Computed values

PET-OMat-S (machine-learned potential) predicts that the (100) surface of Nb8Co in I4/mmm (14.4 Å film) has a surface energy of 2.38 J/m². DFT-HSE06 predicts that Ga8S8Te3Se in Pmm2 has an energy of mixing from Ga2S2Te and Ga2S2Se in the I41md structure of 1.927 meV/atom.